Calculated properties

hexagonal MoCrB4 (molybdenum chromium boride) in P6/mmm (uniaxial [1-100] strain of +1.5%) was studied in PBE, where its near-Fermi-level density of states (DOS, window half-width ≈ 0.4 eV) equals 0.452 states/eV per atom, its largest local magnetic moment (spin contribution) equals 1.940 μB, its strain energy Es equals 2.968 meV/atom and its uniaxial stress (tension positive) equals 7.664 GPa.
monoclinic WMn3Co4P4 (tungsten manganese cobalt phosphide) in Pm was studied in PBE, where its near-Fermi-level density of states (DOS, window half-width ≈ 0.4 eV) equals 0.576 states/eV per atom, its spin polarization P close to the Fermi level equals -9.39 % and its largest local magnetic moment (spin contribution) equals 2.916 μB.
orthorhombic W-Ir-Pt compound W6Ir5Pt in Pmm2 (under an applied pressure of 2.5 GPa) was studied in revTPSS, where its near-Fermi-level density of states (DOS, window half-width ≈ 0.4 eV) equals 0.565 states/eV per atom.
cubic Ti3NiSi8 (titanium nickel silicide) in Pm-3m (same cell size and shape as Co3NiSi8) was studied in LAK, where its near-Fermi-level density of states (DOS, window half-width ≈ 0.4 eV) equals 0.466 states/eV per atom.